Computed values

- single Fe atom adsorbed at a close-packed step of Ni(100): transition-state theory on RPBE (remark: the same calculation in r2SCAN+rVV10 missed its lab check on barriers; the prefactor is assumed, and may be tenfold off) Γex per path for step descent at 25 °C 3.3 s⁻¹, Γex per path for step descent at 100 °C 860 s⁻¹, Γex per path for step descent at 250 °C 490000 s⁻¹, Γex per path for step descent at 400 °C 1.7e+07 s⁻¹
- gaseous SiH3F, name: fluorosilane: G0W0@ωB97X-D3(BJ)//ωB97X-D3(BJ) EB of occupied level 1 (numbered from the HOMO, degenerate levels grouped) 13.0 eV, EB of occupied level 2 (numbered from the HOMO, degenerate levels grouped) 16.3 eV, EB of occupied level 3 (numbered from the HOMO, degenerate levels grouped) 16.3 eV, EB of occupied level 4 (numbered from the HOMO, degenerate levels grouped) 19.5 eV
- a-In2O3:O_i, site whose q = 0 relaxed structure is a peroxide, In–O distances 2.16 and 2.22 Å to one O and 2.11, 2.33 and 2.53 Å to its partner: HSE06 (relaxed in HSE06) (remark: a learned potential made the glass; not checked against measurements, and a related check on crystals missed; one site in one model) E_CBM - E(0/-1) 0.40 eV, E_CBM - E(-1/-2) 1.01 eV, E(0/-2) - E_VBM 1.37 eV, E(0/-1) - E_VBM 1.67 eV, E(-1/-2) - E_VBM 1.07 eV
- amorphous InGaZnO_x (In/Ga/Zn molar ratio 3/2/1), In atom (bonded to 5 O; to 6 O without the defect; 2.53 Å from the defect) at an O vacancy with two H 2.1 and 4.1 Å away (charge +2; as one H on metal and a hydroxyl; the missing O was bonded to 1 In and 2 Ga; the metals nearest to the vacant site are Ga at 2.4 Å, In at 2.5 Å, Ga at 2.6 Å, In at 3.2 Å and In at 3.3 Å): r2SCAN (remark: not checked against measurements; a learned potential made the glass; without the cell's charged background, about 0.2 eV higher per unit of positive charge; with the core hole its sign may differ) initial-state In 1s core-level shift (CLS) from the mean In binding energy in the defect-free film 0.14 eV, initial-state ΔBE(In 1s) vs. the same atom without the defect 0.23 eV
- amorphous InGaZnO_x (In/Ga/Zn molar ratio 2/1/1), Zn atom (bonded to 4 O; 2.52 Å from the defect) at an O vacancy with one H 2.9 Å away (charge -1; as H on metal; the missing O was bonded to 2 In, 1 Ga and 1 Zn; the metals nearest to the vacant site are Ga at 1.6 Å, In at 1.9 Å, Zn at 2.3 Å, In at 2.3 Å and Zn at 3.0 Å): r2SCAN (remark: not checked against measurements; a learned potential made the glass; it may ionize in a larger cell; metals trap two of the electrons, and in HSE06 such forms are almost never as stable as charge +1; without the cell's charged background, about 0.2 eV higher per unit of positive charge; with the core hole its sign may differ) initial-state Zn 1s core-level shift (CLS) from the mean Zn binding energy in the defect-free film -0.07 eV, initial-state ΔBE(Zn 1s) vs. the same atom without the defect 0.06 eV
- pristine monoclinic HfO2(001), Si atom (bonded to N and 3 C; Si-N 1.72 Å, Si-C 1.85 to 1.93 Å) of intact adsorbed SiMe3(NHSiMe3), θ = 0.95 nm⁻²: r2SCAN ΔSCF on r2SCAN+rVV10 geometries (remark: not checked against measurements; the surface is metastable, as it has a lower form; at best metastable, as a reacted form is lower; a bond of the surface opens) Si 2p3/2 core-electron binding-energy shift relative to Si with N and 3 C neighbours in gas-phase SiMe3(NHSiMe3) 0.38 eV, initial-state part of the Si 2p3/2 shift (relative to Si bonded to N and 3 C in gaseous SiMe3(NHSiMe3)) 1.42 eV, final-state (screening) part of the Si 2p3/2 shift (relative to Si bonded to N and 3 C in gaseous SiMe3(NHSiMe3)) -1.04 eV
- α-tellurium dioxide [P41212, #92], potassium replacing tellurium, Δμi = 0 for all elements, relative to the elemental phases: r2SCAN with HSE06 band edges (remark: not checked against measurements) formation energy for EF in the middle of the band gap -0.41 eV, ground-state defect charge for EF − EV = Eg/2 -3 e
- AlH3 adsorbate on the Al/Ru-terminated RuAl(110) facet: r2SCAN+rVV10//rev-vdW-DF2 (remark: the same calculation in rev-vdW-DF2 missed its lab check on binding energies; the slab's lower magnetic state isn't used) harmonic ΔG_ads at 200 °C, 10 Pa -3.21 eV, harmonic ΔG_ads at 300 °C, 10 Pa -2.98 eV, harmonic ΔG_ads at 400 °C, 10 Pa -2.75 eV
- Ga on As's site near the interface of HfO2 on GaAs(110), 7.3 Å into the GaAs from interface 1, the upper (110) face of GaAs against HfO2, at a site bonded to 4 Ga: HSE06 (remark: one site in one model; this method missed its lab check) Et − Ev (0/-1), a-HfO2 3.77 eV, EC − Et (0/-1, a-HfO2) 1.78 eV, Et − Ev (-1/-2), GaAs 0.67 eV, Ec − E(-1/-2), GaAs 0.58 eV, Et − Ev (-1/-2), a-HfO2 4.07 eV, EC − Et (-1/-2, a-HfO2) 1.49 eV
- amorphous Ga2O3, O atom (bonded to 3 Ga; 3.39 Å from the defect) at an O vacancy (charge 0; the missing O was bonded to 3 Ga; nearest metals Ga at 1.6 Å, Ga at 1.6 Å, Ga at 2.7 Å, Ga at 3.1 Å and Ga at 3.6 Å): HSE06 on r2SCAN geometries (remark: such values missed their lab check; a learned potential made the glass) C_Q(¹⁷O) 6.45 MHz
- non-crystalline Ga-Zn oxide of metal composition Ga:Zn = 2:1, H atom (neighbours Ga at 1.65 Å (which has 3 O), Ga at 1.79 Å (2 O); nearest O at 2.54 and 2.60 Å) at an O vacancy holding one H (charge -1; as H on metal; the missing O was bonded to 2 Ga and 1 Zn; nearest metals Ga at 1.4 Å, Zn at 1.8 Å, Ga at 2.2 Å, Ga at 3.1 Å and Ga at 3.2 Å): r2SCAN (remark: such values missed their lab check, which had only other elements; a learned potential made the glass; metals trap two of the electrons) nuclear quadrupole coupling constant C_Q of ²H 0.059 MHz, asymmetry parameter of the nuclear quadrupole interaction 0.52
- A-type lanthanum oxide, complex formed by fluorine replacing oxygen and zirconium replacing lanthanum, most stable configuration of each charge state: DD-r2SCAN (remark: the supercell may bias an open shell's anisotropy; not checked against measurements) lowest eigenvalue of the elastic dipole tensor in charge state +1, with the Fermi level at the VBM (positive for lattice expansion) -6.0 eV, intermediate principal value of the elastic dipole tensor (positive = expansive) for charge state +1, Fermi level at the VBM -1.5 eV, highest elastic dipole principal value for the defect with charge +1, Fermi level at the top of the valence band (expansion positive) 0.0 eV